r2SCAN on r2SCAN+rVV10 geometries predicts that the adsorbed product of the step Si-H* + Si2Cl6 → Si-Si(SiCl3)Cl2* + HCl (SiCl3 = trichlorosilyl) on Si0.5Ge0.5(100)-(2×1), with one H on each dimer atom (coverage 0.82 per nm²) (remark: one random arrangement of the alloy; the product may have lower forms) has a ΔVL on adsorption with respect to the adsorbate-free substrate of 0.29 eV.

LAK on r2SCAN geometries gives a Ga atom (bonded to 5 O; 2.66 Å from the defect) at interstitial H (charge -1; as a hydroxyl; nearest metals Ga at 2.4 Å, In at 2.4 Å, Ga at 2.5 Å, Zn at 2.6 Å and Ga at 2.7 Å) in amorphous phase of In-Ga-Zn-O with 1:4:1 cation stoichiometry (remark: such values missed their lab check; a learned potential made the glass; metals trap two of the electrons, and in HSE06 such forms are almost never as stable as charge +1) a nuclear quadrupole coupling constant C_Q of ⁷¹Ga of -12.8 MHz.

LAK on r2SCAN geometries predicts that a Zn atom (bonded to 4 O; 3.46 Å from the defect) at an O vacancy (charge 0; the missing O was bonded to 2 Ga and 1 Zn; nearest metals Ga at 1.5 Å, Ga at 1.6 Å, Zn at 2.4 Å, Ga at 3.3 Å and Zn at 3.5 Å) in amorphous In-Ga-Zn oxide (In:Ga:Zn = 1:3:6) (remark: such values missed their lab check; a learned potential made the glass) has a ⁶⁷Zn quadrupole coupling C_Q (eQV_zz/h) of 26.9 MHz.

r2SCAN with HSE06 band edges + a polaron self-interaction correction predicts that substitutional calcium on the gallium site in ordered Ga0.125Al0.875N (Cm, no. 8) (alloy with an ordered atomic arrangement) (remark: such peaks were too low in GaN; this method missed its lab check on levels) has a photoluminescence peak energy for radiative recombination of a conduction-band electron with the defect in charge state 0 of 3.10 eV.

HSE predicts that Ce on Al's site in ScAl7N8 (Cm) (an ordered alloy, on the 2a site with 4 N neighbours at a mean 1.91 Å, with the pure elements as reservoirs) (remark: a hybrid suits this metal reservoir poorly; not checked against measurements) has a defect formation energy at mid-gap of 1.18 eV, a stable charge state q at midgap EF of 0.00 e, a defect formation energy of the +1 charge state for EF at the valence band edge of -1.31 eV, a defect formation energy of the 0 charge state for EF at the valence band edge of 1.18 eV and a defect formation energy of the -1 charge state for EF at the valence band edge of 6.24 eV.

DD-PBE0 on HSE06 geometries predicts that a pair made of substitutional scandium on the hafnium site and substitutional silicon on the hafnium site in ordered Hf0.5Zr0.5O2 (Pc, no. 7) (polar orthorhombic phase, Hf and Zr in alternate (001) planes, charge 0, spin 1/2, about C1 symmetry, nucleus: Zr with 7 O at 2.01 to 2.50 Å, 2.5 Å from the atom with the most spin) (remark: a lower, rearranged state exists; the isotropic part is numerically unsure by about 3 MHz; the isotropic part lacks core polarization) has a ⁹¹Zr isotropic hyperfine coupling constant of 2.14 MHz.

r2SCAN-D4/SMD//B3LYP-D4 with 12 explicit outer waters gives the acid dissociation [Sc(C2H5O7P2)(H2O)4] ⇌ [Sc(C2H5O7P2)(OH)(H2O)3]⁻ + H⁺ in water (ligand, in any protonation state: 1-hydroxyethane-1,1-diphosphonate) (remark: the same calculation in ωB97M-V/SMD missed its lab check; the method's mean absolute error on like measurements is 2.6 log units) a pK_a at 25 °C of 1.4.

r²SCAN predicts that substitutional iron on the titanium site in anatase (TiO2) (overall spin moment 3 μB when the defect charge is +1, 4 μB when it is 0) (remark: the same atoms are lower as another defect; the host itself traps this carrier about as well; this method missed its lab check) has a (+/0) level relative to the valence band maximum of 0.91 eV and a (+/0) level's depth below the conduction band minimum of 1.62 eV.

PBEsol ΔSCF on r2SCAN+rVV10 geometries predicts that a C atom (in C5H7O2; bonded to 3 H and C; one of 2 alike) of reacted acetylacetone (enol) (split into C5H7O2 (on Al) and H (on O)) on clean α-Al2O3(1-102) (surface coverage 0.82 nm⁻²) (remark: other products may be lower) has a C 1s core ionization energy (relative to the vacuum level of the surface with no adsorbate, calibrated using one experimental peak) of 290.38 eV.

r²SCAN predicts that an O atom (bonded to 1 Ga and 3 Zn; 3.61 Å from the defect) at an O vacancy holding one H (charge +1; as H on metal; the missing O was bonded to 1 Ga and 3 Zn; nearest metals Zn at 2.0 Å, Zn at 2.0 Å, Ga at 2.1 Å, Zn at 2.1 Å and Ga at 3.2 Å) in Ga-Zn-O in the amorphous phase (Ga:Zn at. ratio 1:1) (remark: not checked against measurements; a learned potential made the glass; without the cell's charged background, about 0.2 eV higher per unit of positive charge; with the core hole its sign may differ) has an initial-state O 1s core-level binding energy shift relative to the O average in the defect-free film of -0.05 eV and an O 1s binding energy shift in the initial-state approximation, relative to the same atom without the defect of -0.20 eV.

r²SCAN gives a Zn atom (bonded to 4 O; 3.49 Å from the defect) at interstitial H (charge +1; as a hydroxyl; nearest metals Ga at 2.4 Å, Zn at 2.5 Å, Ga at 2.8 Å, Zn at 2.9 Å and Ga at 3.1 Å) in amorphous phase of In-Ga-Zn-O with 3:2:1 cation stoichiometry (remark: not checked against measurements; a learned potential made the glass; without the cell's charged background, about 0.2 eV higher per unit of positive charge; with the core hole its sign may differ) an initial-state Zn 1s core-level binding energy shift relative to the Zn average in the defect-free film of 0.12 eV and a Zn 1s binding energy shift in the initial-state approximation, relative to the same atom without the defect of -0.01 eV.

PBE0-D3(BJ)//ωB97X-D3(BJ) predicts that gas-phase ligand exchange between WH2Br3 and BH3 to form WH3Br2 and BH2Br (remark: not checked against measurements; strong spin-orbit coupling is left out) has an enthalpy change from reactants to products at 298 K of 26.4 kJ mol⁻¹.